How well do first-principles methods describe fluorite-type EuCl2?

Lattice constant a: calculated: DFT (PBEsol) 6.822 Å | measured: 6.969 Å (CaF2 type, metastable precipitates in NaCl crystal, X-ray diffraction)